transition-state theory on PBEsol with r²SCAN+rVV10's prefactor predicts that an individual Ga atom on the (0001) surface of Zn (remark: the same calculation in r2SCAN+rVV10 missed its lab check on barriers; only a scale, as the barrier is under 3 kT) has a rate per path of hopping in the easiest direction (25 °C) of 6.8e+11 s⁻¹, a rate per path of hopping in the easiest direction (100 °C) of 7.7e+11 s⁻¹, a rate per path of hopping in the easiest direction (250 °C) of 8.8e+11 s⁻¹ and a rate per path of hopping in the easiest direction (400 °C) of 9.6e+11 s⁻¹. r²SCAN+rVV10 + SOC gives isolated Pd adatom on an unsupported 1T-ZrSe2 monolayer (remark: such values missed their lab check) a transition level above valence band (+2/0) of -0.70 eV, a transition level below conduction band (+2/0) of 1.39 eV and a transition level relative to the vacuum level (+2/0) of -6.53 eV. r²SCAN on r²SCAN+rVV10 geometries predicts that one Xe atom in amorphous SiBCN with 8% H (modelled as Si28B24N54C8H10) (remark: not checked against measurements; the glass is a bond-switching model; in some cells counted from a lower form of the glass) has a solution energy at the lowest site (from the free gas, negative if bound, median over 5 cells) of 0.22 eV. r²SCAN + one-dimensional multiphonon theory with HSE06 coupling predicts that the Cu(Si) defect in sinoite (disilicon dinitride oxide) (net spin 3 μB at charge 0 and 2 μB at charge -1) (remark: from an extrapolated curve; near or past the s-wave limit, so it only shows fast capture; depends on where the coupling is taken; such values missed their lab check badly, and real capture can be far faster) has a direct multiphonon capture cross-section at 300 K (hole capture at charge -1) of 1e-12 cm². LC-ωPBE-D3(BJ)/SMD//B3LYP-D4 gives the BN cluster model B(NH2)2–NHB(NH2)2 undergoing B–N bond cleavage by H3PO4 (aq) (3 further explicit waters, etchant at 1 mol/L, associative path) (remark: this method missed its lab check) a Gibbs energy of the reactant complex relative to the separated reactants (25 °C) of -2.8 kJ/mol, a Gibbs energy of the first transition state relative to the separated reactants (B-O forms and H transfer, 25 °C) of 20.9 kJ/mol, a Gibbs energy of the first intermediate relative to the separated reactants (adduct, 25 °C) of -63.7 kJ/mol, a Gibbs energy of the second transition state relative to the separated reactants (H transfer, 25 °C) of -51.4 kJ/mol, a Gibbs energy of the second intermediate relative to the separated reactants (adduct, 25 °C) of -54.0 kJ/mol and a Gibbs energy of the third transition state relative to the separated reactants (H transfer, 25 °C) of -47.2 kJ/mol. DD-PBE0 on HSE06 geometries gives Pt(Si)-Li(i) in diamond cubic silicon (charge 0, spin 1/2, about C1 symmetry, nucleus: Si with 4 Si at 2.35 to 2.36 Å, 5.96 Å from the atom with the most spin, mean of 2 alike) (remark: the ground state is unsure; the isotropic part lacks core polarization) an isotropic ²⁹Si hyperfine coupling a of -25.5 MHz and an axial ²⁹Si hyperfine coupling b (A∥ = a + 2b) of -4.01 MHz. rev-vdW-DF2 predicts that the surface reaction N2H4* → NH2NH* + H* over Ru(0001) at a chd coverage of 1.3 per nm² (1.59 nm² cell, chd: 1,3-cyclohexadiene) (remark: this method missed its lab check on clean surfaces' barriers; the search may have missed a lower arrangement of the layer) has an activation barrier from the adsorbed reactant of 0.77 eV and a reverse activation barrier from the separately adsorbed products of 1.61 eV. r²SCAN molecular dynamics gives a recoiling C atom in SiC in P63mc (4H polytype, on one of the polytype's inequivalent sites, bonded to 4 Si, 192-atom cell at 0 K, kicked about 3° off [000-1], 3° from pointing at a bonded neighbour, on a line that passes 0.1 Å from the Si atom 1.9 Å ahead, one trajectory after a recoil of 97.2 eV) a distance of the struck atom from its site (at 2.29 fs) of 0.87 Å, a distance of the struck atom from its site (at 3.22 fs) of 1.11 Å, a distance of the struck atom from its site (at 4.92 fs) of 1.20 Å, a distance of the struck atom from its site (at 7.53 fs) of 0.88 Å, a distance of the struck atom from its site (at 10.69 fs) of 0.62 Å and a distance of the struck atom from its site (at 15.9 fs) of 1.03 Å. r²SCAN-D4/SMD//B3LYP-D4 predicts that the aqueous cleavage of the Si-O bond of Si(OH)3-OAl(OH)3⁻ (a cluster model of a silicate of Al) by water (helped by H3PO4) (3 further explicit waters, etchant at 1 mol/L, an alternative to the lowest path found, associative path) (remark: this method missed its lab check; the metal has fewer neighbors than in many solids, so may react far more easily than its film; the metal may hold too few waters; forms with a further bridge, which can be much lower, were left out) has a Gibbs energy barrier at 25 °C (largest rise from the reactants or any minimum reached first) of 70.8 kJ/mol. DFT-HSE06 predicts that Nb on Hf's site next to Zr on Hf's site in monoclinic HfO2 in P21/c (charge -1, spin 1, about C1 symmetry, nucleus: Nb with 7 O at 2.11 to 2.28 Å, part of the defect and with the most spin) (remark: transition-metal guests' couplings missed their lab check; much of the isotropic part may be the PAW potential's error; the PAW potential put a test molecule's isotropic part far off; the orbital term is left out, and may be large) has a principal ⁹³Nb hyperfine value (smallest in size) of -204 MHz, a principal ⁹³Nb hyperfine value (middle in size) of -259 MHz, a principal ⁹³Nb hyperfine value (largest in size) of -305 MHz and a core-polarization part of the isotropic ⁹³Nb hyperfine coupling of -43.7 MHz. r²SCAN+rVV10//rev-vdW-DF2 gives CHCHCCHCHCHCCH adsorbed on Rh(100) (remark: the same calculation in rev-vdW-DF2 missed its lab check) a formation energy (against CH4(g) and H2(g)) of 6.69 eV. DD-PBE0 predicts that Cl on O's site in amorphous In-Zn oxide (In:Zn = 1:5) (mean over sites, Fermi level at the conduction band minimum, against ½Cl2 and ½O2) (remark: a learned potential made the glass; not checked against measurements; the sites that gave a value needn't be typical; some sites trap no further electrons; some of its traps are shallow in r2SCAN, and may ionise in a larger cell) has a formation energy (charge -1) of 3.06 eV. r²SCAN ΔSCF gives a Zn atom (neighbours O at 1.94, 1.94, 1.96 and 2.17 Å; nearest metal In at 2.97 Å; 2.18 Å from the defect) at an O vacancy (charge +2; the missing O was bonded to 2 In and 2 Zn; nearest metals Zn at 2.2 Å, In at 2.3 Å, In at 2.5 Å, Zn at 2.5 Å and In at 3.4 Å) in amorphous In-Ga-Zn oxide (In:Ga:Zn = 10:1:1) (remark: not checked against measurements; a learned potential made the glass; without the cell's charged background, about 0.2 eV higher per unit of positive charge) a core-level Zn 2p binding-energy shift (relative to its element's mean in the defect-free film) of 0.36 eV. DFT-r2SCAN gives Si on La's site next to interstitial H in hexagonal La2O3 in P-3m1 (charge 0, Cs symmetry, local vibrational mode: the 5th highest of 7) a share of the mode's kinetic energy (on an O 1.65 Å from the defect's Si, the highest in share of 3 such) of 0.27, a share of the mode's kinetic energy (on an O 1.65 Å from the defect's Si, the 2nd highest in share of 3 such) of 0.27, a share of the mode's kinetic energy (on the defect's H) of 0.21, a share of the mode's kinetic energy (on an O 1.65 Å from the defect's Si, the 3rd highest in share of 3 such) of 0.11, a share of the mode's kinetic energy (on an O 1.68 Å from the defect's Si) of 0.07 and a share of the mode's kinetic energy (on the defect's Si) of 0.05. DFT-r2SCAN predicts that an O atom (bonded to 1 In, 1 Ga and 1 Zn; 2.78 Å from the defect) at an O vacancy (charge +2; the missing O was bonded to 2 Ga and 1 Zn; nearest metals Ga at 2.5 Å, Zn at 2.7 Å, Ga at 2.7 Å, Ga at 2.9 Å and Ga at 3.1 Å) in amorphous In-Ga-Zn oxide (In:Ga:Zn = 1:2:1) (remark: such values missed their lab check; a learned potential made the glass) has a quadrupole coupling C_Q of ¹⁷O of 4.42 MHz and a field-gradient asymmetry η of 0.27. HSE06 on r²SCAN geometries gives a Zn atom (bonded to 5 O at 1.93 to 2.46 Å) in amorphous Ga-Zn oxide (Ga:Zn = 2:1) (defect-free, quenched sample 7) (remark: such values missed their lab check; a learned potential made the glass) a quadrupole coupling C_Q of ⁶⁷Zn of -15.1 MHz.